Formula; Symmetry; Case; Method; Result
LuPb2TaO6; R3; -; PBEsol; "elastic tensor component C13 75.70 GPa; elastic tensor component C33 113.3 GPa; elastic tensor component C44 41.14 GPa; Hill-averaged Poisson ratio 0.338; aggregate compressional wave velocity V_P 4.121 km/s; speed of sound (shear waves, polycrystal) 2.040 km/s"
In5GaAl2N8; Cm; -2.4% biaxial strain in the (001) plane; r²SCAN; volume per atom 13 Å^3/atom